Simulation summary

We ran HSE06+D3(BJ) on C4H21NO6 (space group P2_1/m) and found that its CBM effective mass is 0.87 m0. We ran PET-OMat-S (machine-learned potential) on MnNi7 (space group I4/mmm) and found that its bulk modulus B0 is 183 GPa. We ran hybrid DFT (HSE06) on LaLuO3 (space group Pnma) and found that its heat of formation is -3.7 eV per atom. We ran hybrid DFT (HSE06) on Ti5Te6Se2 (space group C2/m) (remark: doubtful: the run may have ended in a false, metastable or unconverged electronic or spin state) and found that its total magnetic moment per atom is 0.1 μB per atom. When HfVAg (space group P4/nmm) is calculated with DFT (r2SCAN), the heat of formation is 0.0 eV per atom. When indium(I) selenide (In2Se) (space group P6_3/mmc) (at p = 4 GPa) is calculated with DFT-PBEsol, the calculated energy gap is 0.0 eV. When SrEuAu4Sn4 (space group P4mm) is calculated with LDA+U+SOC (remark: doubtful: the k-mesh, or the interpolation on it, may be too coarse), the density of states within about 0.2 eV of the Fermi energy is 0.410 states/eV per atom. When Ce2FeO4 (space group I4/mmm) is calculated with DFT (r2SCAN) (remark: doubtful), the heat of formation is -2.9 eV per atom. When UIrGa5 (space group P4/mmm) (+1.5% [100] uniaxial strain) is calculated with DFT (r2SCAN), the min. optical phonon freq. at Γ (imag. as negative) is 97.47 1/cm. We ran DFT-PBEsol on TiNbMo5 (space group Fmm2) (+1% uniaxial strain along [010], other dimensions held) and found that its density of states within about 0.2 eV of the Fermi energy is 0.822 states/eV per atom, its energy difference ΔE with respect to the unstrained lattice is 1.491 meV per atom and its uniaxial stress (tension positive) is 3.483 GPa. When Cs3NiO2 (space group P4_2/mnm) is calculated with LDA+SOC, the total magnetic moment per atom is 0.2 μB per atom. We ran PET-OMat-S (machine-learned potential) on Sn4HgSe5 (space group I4/m) and found that its bulk modulus B0 is 45 GPa. When ZrPt6Ag (space group P4/mmm) (-2.4% (001) biaxial strain) is calculated with SCAN, the density of states within about 0.2 eV of the Fermi energy is 0.769 states/eV per atom. We ran DFT (r2SCAN) on ordered PbMgS0.5Se1.5 (space group P4mm) (-1.5% (110) biaxial strain) and found that its atomic volume is 24 Å3/atom. We ran MACE-MPA-0 (machine-learned potential) on Cs2TaCl6 (space group P-3m1) and found that its heat of formation is -1.8 eV per atom. Experimentally, Cs2TaCl6 (Fm-3m) has a formation enthalpy of -1711 kJ/mol (single crystal, 298 K). We ran DFT (r2SCAN) on ordered Cd0.6Zn0.4Te (space group Cm) and found that its heat of formation is -0.6 eV per atom.